Calculated properties

Formula; Symmetry; Case; Functional; Remark; Result
m-hafnium(IV) oxide; -; hafnium–oxygen divacancy, on the O site with 3 Hf neighbours at a mean 2.08 Å, net spin 2 μB at charge +2 and 1 μB at charge +1; HISS + one-dimensional multiphonon theory with HSE06 coupling; "the host also self-traps holes; such values missed their lab check badly, and real capture can be far faster"; direct multiphonon hole capture cross-section at 300 K, charge state +1 2.2e-17 cm²
rutile titanium(IV) oxide; -; technetium substituting for titanium, net spin 2 μB at charge +1 and 3 μB at charge 0; HISS + one-dimensional multiphonon theory with HSE06 coupling; "the carrier changes its orbital on the way; depends on the cell's size; other routes probably dominate; such values missed their lab check badly, and real capture can be far faster"; direct multiphonon electron capture cross-section at 300 K, charge state +1 2.2e-22 cm²
beta-trisilicon tetranitride; P6_3/m; complex of germanium substituting for silicon and germanium substituting for silicon, net spin 0 μB at charge 0 and 1 μB at charge -1; HSE06 + one-dimensional multiphonon theory; "one charge is never the lowest (negative U); the pair isn't bound at some charges; from an extrapolated curve; such values missed their lab check badly, and real capture can be far faster"; "direct multiphonon electron capture cross-section at 300 K, charge state 0 5.7e-18 cm²; direct multiphonon electron capture cross-section at 150 K, charge state 0 5.4e-20 cm²; direct multiphonon electron capture cross-section at 450 K, charge state 0 5.1e-17 cm²; electron capture coefficient C_n at 300 K by direct multiphonon capture, initial charge state 0 7.8e-11 cm³/s; activation energy of the electron capture cross-section near 300 K, charge state 0 0.16 eV"
zinc blende gallium monophosphide; -; zirconium substituting for gallium, net spin 1 μB at charge 0 and 2 μB at charge -1; DD-r²SCAN + one-dimensional multiphonon theory with HSE06 coupling; "other routes probably dominate; such values missed their lab check badly, and real capture can be far faster"; direct multiphonon electron capture cross-section at 300 K, charge state 0 1.2e-18 cm²